With DFT-PBEsol, we obtain for the band of the torsion of OH bonded to Si (one mode per cell) at the reacting site before the step Hf-O-H* + ZrCl4 → Hf-O-ZrCl3* + HCl (earlier: HfCl4 binds at O-H and loses Cl as HCl, then H2O replaces the grafted group's Cl with OH, releasing HCl (three times)) on α-cristobalite SiO2(101) with 4.9 single silanols per nm² (1.6 nm² cell) (remark: not checked against measurements) an infrared band strength per cell for out-of-plane polarisation of 13 km/mol.